DFT results

With r2SCAN, we obtain for KRh2P2 in I4/mmm a formation energy per atom of -0.9 eV atom⁻¹.

Calculations on orthorhombic KVMoO6 in #62 with r2SCAN+rVV10 yield a density ρ of 3.75 g/cm³, a decomposition energy (negative if stable) of 11 meV atom⁻¹ and a cohesive energy of the solid of 5.58 eV atom⁻¹.

Calculations on orthorhombic Ag3TeI in #59 with r2SCAN+rVV10 yield a formation energy per atom of -0.1 eV atom⁻¹.

With PBEsol, we obtain for orthorhombic ZrGeSb in #62 an average volume per atom of 21 Å^3/atom.

Calculations on monoclinic WNSCl in #5 with HSE06 yield a calculated E_g^dir of 0.45 eV.

Calculations on tetragonal HfSiS in #129 with r2SCAN, for the best-conducting or the mean polarisation yield an energy ħω_pl of the lowest plasma resonance (highest-conductivity or mean polarisation) of 20.94 eV.

Calculations on tetragonal Sn2PoTe in #123 with r2SCAN yield a calculated bandgap energy of 0.0 eV.

With r2SCAN, we obtain for PaPd2Ge2 in I4/mmm a net magnetic moment μ of 0.0 μB per atom.